First-principles data

At the DFT (PBEsol) level, Sc$_{2}$ZrAs$_{2}$S$_{2}$ (space group Pmmm) ((010) in-plane biaxial strain of -1.5%) shows a unit cell dimension a of 5.088 Å, a unit cell dimension b of 5.292 Å, a c-axis length of 5.222 Å, a D$_{calc}$ of 4.667 g/cm³, a mean nearest-neighbor separation of 2.553 Å and a smallest first-neighbour distance of arsenic of 2.544 Å. At the DFT (PBE) level, Fe3GaO6 (space group R3) (+1% biaxial strain in the (0001) plane) shows a unit cell dimension a of 5.097 Å, a c-axis length of 13.70 Å, a D$_{calc}$ of 5.385 g/cm³, a mean nearest-neighbor separation of 1.947 Å, a smallest first-neighbour distance of iron of 1.935 Å and a distance from iron to the furthest atom in its first coordination sphere of 2.173 Å. According to DFT (PBE), LaCoP$_{4}$ (space group Pbam) has a unit cell dimension a of 9.289 Å, a unit cell dimension b of 12.98 Å and a c-axis length of 3.582 Å. According to DFT (PBE), ordered Cd$_{0.25}$Hg$_{0.25}$Zn$_{0.5}$Te (space group Cm) (+1% [010] uniaxial strain) has a unit cell dimension a of 16.73 Å, a unit cell dimension b of 4.561 Å, a c-axis length of 7.814 Å, a D$_{calc}$ of 5.993 g/cm³, a mean nearest-neighbor separation of 2.732 Å and a smallest first-neighbour distance of cadmium of 2.846 Å.